First-principles data

With r2SCAN, we obtain for Al8Zr3C8S2 [P-3m1, trigonal] a ΔH_f of -0.62 eV per atom.
With r2SCAN, we obtain for Cu2ZrSi2 [P4/nmm, tetragonal] a ΔH_f of -0.41 eV per atom.
With PBEsol, we obtain for Mo2NbO3 [P4/mmm, tetragonal] a ΔH_f of -1.62 eV per atom.
Calculations on MgZn3O4 [Pmn21] with r2SCAN yield a ΔH_f of -1.95 eV per atom.